First-principles data

compound  space group  case  functional  result  observed
lithium hexafluorophosphate (LiPF6)  R-3  -  DD-r2SCANH  DD-r2SCANH minimum direct gap minus fundamental gap 0.00 eV  -
KTi2F7  Amm2  -  r2SCAN+U  heat of formation -3.53 eV atom⁻¹  -
B2Te2O7  C2  -  HSE06  calculated band gap 5.14 eV  -
V8O  P42/mnm  -  r²SCAN  modulus of rigidity (G) 69 GPa; Young's modulus 187 GPa  -
RbB2F7  Cm  -  r2SCAN0  calculated band gap 11.57 eV  -
cesium tetrachloroaluminate (CsAlCl4)  Pnma  -  r²SCAN  D_calc 2.55 g/cm³; formation energy with respect to competing phases -75 meV atom⁻¹; E_coh per atom 3.67 eV atom⁻¹  -
Cu2Ni3O5  C2/m  -  r²SCAN  net magnetic moment μ 0.00 μB/atom  -
CuAlPN3  C2221  -  PBEsol, at 300 K with vibrations  PBEsol volume at room temperature including vibrational effects 9.87 Å^3/atom  -
Mg3N2  R-3c  -  r²SCAN  heat of formation -0.87 eV atom⁻¹  Mg3N2 (Ia-3): formation enthalpy -461.8 kJ/mol, or -0.9572 eV/atom (298 K)
Cs2Co2O5  R-3m  -  r2SCAN+U  heat of formation -1.20 eV atom⁻¹  -
CsSrP  P4/nmm  -  r2SCAN+rVV10  calculated band gap 1.62 eV  -
Cs2Li3GaO4  Ibam  -  PBE  heat of formation -1.73 eV atom⁻¹  -
KMn4NCl6  P-421m  -  r2SCAN+U  maximum local magnetic moment 3.91 μ_B; magnetization 0.00 T; FM stabilisation energy against the most favourable competing order -126 meV per magnetic atom  -
RbNiWCl6  P3m1  -  r2SCAN+U+rVV10  D_calc 3.54 g/cm³; formation energy with respect to competing phases 53 meV atom⁻¹  -
MnP-type FeAs  Pnma  -  r²SCAN  net magnetic moment μ 0.00 μB/atom  -
NbFeSi  Pnma  NM calculation  r²SCAN  D_calc 7.35 g/cm³; E_coh per atom 5.74 eV atom⁻¹; density of states at the Fermi level 0.76 per eV per atom  -